| Crystal | Symmetry | Functional | Result |
|---|---|---|---|
| Ba$_{4}$AcIn$_{2}$SnO$_{10}$ | P4/mmm, tetragonal | GGA-PBEsol | cell volume per atom 16.8 Å³/atom |
| Gd$_{7}$LuSi$_{6}$O$_{24}$ | R3, rhombohedral | a calculation of Ce³⁺'s light (r2SCAN+U ΔSCF and a learned potential's force constants) | linewidth of each of the two Ce(III) emission sub-bands at 300 K 252 meV |
| PdGa$_{5}$Al$_{3}$O$_{14}$ | Cm, monoclinic | r²SCAN | magnetic moment per atom 0.00 Bohr magnetons per atom |
| MgSi4C3N2 | I-4m2 | r2SCAN+rVV10 | shear modulus 155 GPa; modulus of elasticity 374 GPa |